Simulation summary

- skutterudite RhP₃: r²SCAN density 5.03 g/cm³, energy above competing phases -112 meV/atom, cohesive energy 4.57 eV/atom, states at Fermi level 0.05 per eV per atom; vs expt.: density = 5.087 g/cm³ (x-ray)
- Ga₂₇As₂₅N₂ [P1]: r²SCAN density 5.37 g/cm³, energy above competing phases 58 meV/atom, cohesive energy 3.34 eV/atom
- SnHgAg₂TeSe₃ [P1]: r²SCAN density 6.31 g/cm³, energy above competing phases 7 meV/atom, cohesive energy 2.68 eV/atom
- HgCu₂SiSe₃S [Cm]: r²SCAN density 5.99 g/cm³, energy above competing phases 11 meV/atom, cohesive energy 3.32 eV/atom
- Sc₂S [Pnma]: r²SCAN density 3.59 g/cm³, energy above competing phases 81 meV/atom, cohesive energy 5.00 eV/atom, states at Fermi level 0.65 per eV per atom
- W₂Cu₃O₉ [Pnma]: r²SCAN+U density 5.97 g/cm³, energy above competing phases 49 meV/atom
- MoScO₄ [P1̄]: r²SCAN density 4.95 g/cm³, energy above competing phases 51 meV/atom, cohesive energy 6.31 eV/atom
- Cd2GeSiAs4 [I-4]: r²SCAN+rVV10 density 5.35 g/cm³, energy above competing phases 0 meV/atom, cohesive energy 3.13 eV/atom
- InSc₃S₆ [R3]: r²SCAN density 3.42 g/cm³, energy above competing phases 44 meV/atom, cohesive energy 5.00 eV/atom
- Ni₄Pu [C2/m]: r²SCAN density 11.74 g/cm³, energy above competing phases 1 meV/atom, cohesive energy 4.61 eV/atom, states at Fermi level 0.97 per eV per atom; vs expt.: density = 11.3 g/cm³ (Ni4Pu type, monoclinic, X-ray)
- SrMg9Al3 [C2/m]: GGA-PBEsol density 2.21 g/cm³, energy above competing phases 13 meV/atom, states at Fermi level 0.41 per eV per atom
- V2AlC MAX phase [P63/mmc]: r²SCAN density 4.92 g/cm³, energy above competing phases -41 meV/atom, states at Fermi level 0.59 per eV per atom; vs expt.: density = 4.8 g/cm³ (211 MAX phase)
- Cu₆CaGe₂ [P4/mmm]: r²SCAN density 7.10 g/cm³, energy above competing phases 48 meV/atom, cohesive energy 3.87 eV/atom, states at Fermi level 0.28 per eV per atom
- W₂C [P3̄1m]: GGA-PBEsol density 17.05 g/cm³, energy above competing phases 83 meV/atom, states at Fermi level 0.56 per eV per atom; vs expt.: W2C (hexagonal): density = 17.2 g/cm³ (theoretical density)
- MoMnTeO₆ [P2₁2₁2]: r²SCAN+U+rVV10 density 5.19 g/cm³, energy above competing phases 22 meV/atom
- HgCu₂O₄ [I4₁/a]: r²SCAN density 8.38 g/cm³, energy above competing phases 0 meV/atom, cohesive energy 3.36 eV/atom